Calculated properties

Task: estimate the LAK on r2SCAN geometries result for an O atom (bonded to 1 In, 1 Ga and 1 Zn; 3.40 Å from the defect) at an O vacancy holding one H (charge -1; as H on metal; the missing O was bonded to 3 In and 1 Zn; nearest metals Zn at 1.5 Å, Zn at 1.7 Å, Zn at 1.8 Å, Zn at 2.4 Å and Zn at 3.2 Å) in amorphous InGaZnO4 (remark: such values missed their lab check; a learned potential made the glass; metals trap two of the electrons, and in HSE06 such forms are almost never as stable as charge +1; includes a lasting rearrangement of the glass).
Answer: quadrupole coupling C_Q of ¹⁷O 4.28 MHz